Calculated properties

IrCo₅Al₆ (space group Cmmm, #65)
functional: HSE
near-Fermi-level density of states (DOS, window half-width ≈ 0.4 eV): 0.264 states/eV per atom

Mg₅Sc₆Al (space group Cmmm, #65), Zn_Mg (next to 6 Mg and 8 Sc), 1/15 substitution
functional: GGA-PBEsol
ΔE_sub: -0.50 eV

Sc₅Sb₄S (space group I4/mmm, #139), (100)-oriented surface, 4.0-Å-thick slab
functional: r²SCAN
work function Φ: 3.87 eV

NiAs-type barium monoxide (space group P6₃/mmc, #194), Rb_Ba, 1/18 substitution
functional: vdW-DF-cx
remark: doubtful: it includes the strain energy of another functional's geometry
ΔE_sub: 3.64 eV

Pb₆Se₅ (space group C2/m, #12), (010)-oriented surface, 6.3-Å-thick slab
functional: r²SCAN
remark: doubtful: the gap is so narrow that the bands may be crossed or inverted
calculated energy gap: 0.11 eV

Ga5P2As2Sb (space group C2), (100) surface, 8.9 Å film
functional: PBEsol+D3(BJ)
calculated direct band gap: 0.989 eV

Ti₃SnO₈ (space group P2, #3)
functional: r²SCAN
calculated energy gap: 2.83 eV

Sc₁₀Sn₃Sb₃ (space group P31m, #157), Al_Sb, 1/9 substitution
functional: r2SCAN+D3(BJ)
near-Fermi-level density of states (DOS, window half-width ≈ 0.4 eV): 0.721 states/eV per atom